formula	case	functional	remark	segregation energy from a substitutional site in bulk Mo (negative if bound) [eV]
Si at the Σ5 symmetric tilt grain boundary with [001] tilt axis and (310) GB plane in bcc Mo	substituting for Mo 2.1 Å from the boundary plane, one solute atom per 0.78 nm²	r2SCAN	this method missed its lab check	-0.14